GGA-PBEsol predicts that a neutral vacancy on the barium sublattice (next to 2 S, 3 Se and 1 Te) in Ba6SSe3Te2 (space group C2/m, monoclinic) (simulation box of 36 atoms) (remark: doubtful: the moment doesn't fit the electron count, so bands are partly filled on this k-mesh) has a total spin moment m_s of the cell of 0.772 μB and a largest on-site spin moment of 0.165 μB.
DFT-LDA gives rhodium at the yttrium position in VYO4 (space group I41/amd, tetragonal) (sublattice concentration 1/6) a total spin moment m_s of the cell of 4 μB and a largest on-site spin moment of 2.608 μB.
WC gives lanthanum at the barium position in NiPdBaO4 (space group Imma, orthorhombic) (sublattice concentration 1/4) (remark: doubtful: the moment doesn't fit the electron count, so bands are partly filled on this k-mesh) a total spin moment m_s of the cell of 8.646 μB and a largest on-site spin moment of 1.458 μB.
DFT-LDA gives germanium at the arsenic position (site 3 of 4) in AlIn2PAs2 (space group P3m1, trigonal) (sublattice concentration 1/16) (remark: doubtful: the moment doesn't fit the electron count, so bands are partly filled on this k-mesh) a total spin moment m_s of the cell of 0.530 μB and a largest on-site spin moment of 0.169 μB.
r²SCAN predicts that a neutral vacancy on the barium sublattice (site 3 of 3) in ordered BaSe0.25Te0.75 (space group Pmmm, orthorhombic) (simulation box of 32 atoms) (remark: doubtful: the moment doesn't fit the electron count, so bands are partly filled on this k-mesh) has a total spin moment m_s of the cell of 1.47 μB and a largest on-site spin moment of 0.338 μB.
optPBE-vdW gives hydrogen at the oxygen position in Ca4AsBiO (space group I4mm, tetragonal) (sublattice concentration 1/5) a total spin moment m_s of the cell of 0.989 μB and a largest on-site spin moment of 0.060 μB.
DFT-LDA gives manganese at the cadmium position (site 4 of 7) in Cd7SSe2Te4 (space group Cm, monoclinic) (sublattice concentration 1/14) a total spin moment m_s of the cell of 5 μB and a largest on-site spin moment of 4.671 μB.
DFT-LDA gives cobalt at the silicon position (site 3 of 7) in Ge5Si7 (space group Pmm2, orthorhombic) (sublattice concentration 1/28) (remark: doubtful: the moment doesn't fit the electron count, so bands are partly filled on this k-mesh) a total spin moment m_s of the cell of 0.821 μB and a largest on-site spin moment of 0.527 μB.